| compound | symmetry | functional | V/N [Å3/atom] |
|---|---|---|---|
| hexagonal HfC | P63mc | PET-OMAD-S (machine-learned potential) | 14.5 |